crystal	system	method	remark	result
amorphous In-Zn-O with In:Zn = 1:3	Zn atom (bonded to 4 O; 3.64 Å from the defect) at an O vacancy holding one H (charge -1; as H on metal; the missing O was bonded to 1 In and 3 Zn; nearest metals Zn at 2.0 Å, Zn at 2.1 Å, Zn at 2.4 Å, In at 2.5 Å and Zn at 3.1 Å)	HSE06 on r²SCAN geometries	such values missed their lab check; a learned potential made the glass; it may ionize in a larger cell; metals trap two of the electrons, and in HSE06 such forms are almost never as stable as charge +1; includes a lasting rearrangement of the glass	⁶⁷Zn NQCC (C_Q) -21.5 MHz
one Ge adatom on unsupported puckered single-layer GeS	-	dielectric-dependent range-separated hybrid r²SCAN	such values missed their lab check	transition level ε(+/2+) measured from the VBM 0.71 eV; transition level ε(+/2+) measured down from the CBM 2.75 eV; (+2/+1) transition level referenced to vacuum -5.43 eV; transition level ε(0/+) measured from the VBM 1.35 eV; transition level ε(0/+) measured down from the CBM 2.11 eV; (+1/0) transition level referenced to vacuum -4.80 eV
aqueous [Ru(H2PO4)2(H2O)4]⁺	octahedral, doublet, ligand bound by 2 phosphoryl O, protonated at phosphoryl O ×4; ligand, in any protonation state: phosphate	B3LYP-D4/C-PCM with no outer waters	-	highest normal-mode frequency (harmonic) 3786 cm⁻¹
dissociative electron ionisation of an isolated CrO2Cl molecule giving neutral CrOCl, O⁺ and 2 outgoing electrons	-	CCSD(T)//ωB97X-D3(BJ)	not checked against measurements; some of this molecule's thresholds have a large triples correction; spin-contaminated	thermochemical threshold E_th(0 K) 18.27 eV
methylated a-SiO2 (SiOCH model) with 2.8 Si-CH3 and 1.4 OH per nm²	reaction [C2H3O2]* + Ru(PhEt)(Et-chd) → [C2H3O2]Ru(PhEt)* + Et-chd (Ru(PhEt)(Et-chd) = (1-ethyl-1,4-cyclohexadiene)(ethylbenzene)ruthenium) at a full inhibitor layer of acetic acid (bound by AcOH + OH* → C2H3O2* + H2O; 0.7 per nm²), 1.45 nm² cell, gas at 10 Pa	transition-state theory on HSE06-D3(BJ)//r²SCAN+rVV10	not checked against measurements; crowded by its periodic images; no saddle was found; one patch of a glass that a learned potential made; the products lie above the transition state; the slab may have a lower form; with estimated vibrations	log10 of the site-normalized net reaction rate in s⁻¹ at 150 °C, with competing channels neglected -31.0; log10 of the site-normalized net reaction rate in s⁻¹ at 250 °C, with competing channels neglected -25.0; log10 of the site-normalized net reaction rate in s⁻¹ at 350 °C, with competing channels neglected -21.0
solid Ga(C9H22N3Si)(Me)2 (C9H22N3Si has SMILES [CH2-][Si](C)(C)C1N(C)CN(C)CN1C)	molecular crystal, space group P21/c, 4 formula units per primitive cell	rev-vdW-DF2	this method missed its lab check on differences between like compounds; this functional's sublimation energies depend on the pseudopotentials	static sublimation energy without vibrational contributions 111.4 kJ mol⁻¹; subl. enthalpy (298 K, ΔE_static − 2RT approximation) 106.5 kJ mol⁻¹; negative of the intermolecular lattice energy 113.3 kJ mol⁻¹; single-molecule energy change on optimisation in vacuo from the solid-state geometry -1.8 kJ mol⁻¹
bare Ge(100), with buckled dimers (p(2×2))	N atom (in C6H18HfN3; bonded to 2 C and Hf; one of 2 alike) of the adsorbed product of the step Hf(NMe2)4 → Hf(NMe2)3* + NMe2*, coverage 0.78 per nm²	PBEsol ΔSCF on r²SCAN+rVV10 geometries	its lab check passed, but had no case like this; the product may have lower forms	N 1s BE (vs. E_vac of the adsorbate-free surface, one-point calibration to experiment) 403.36 eV
initially bare TiN(100), then modified (N replaced by 2 O: 5.6 per nm²)	recoil ejection of O from the surface, kick along the outward normal to the O atom, which has 2 O-Ti bonds to the surface and lies 0.02 Å below the highest atom, 0.71 nm² cell at 0 K, one trajectory after a recoil of 11.93 eV	r²SCAN molecular dynamics	-	maximum restoring force on the O atom 4.31 eV/Å; outward normal displacement of O at peak force 0.98 Å; outgoing angle θ_out measured from the normal as the O gets clear of the surface 41 deg; tangential kinetic energy of the oxygen atom as it breaks free of the surface 1.13 eV; kinetic energy of the substrate when O clears the surface 1.16 eV; largest substrate-atom displacement u_max at the instant the emitted O gets clear 0.57 Å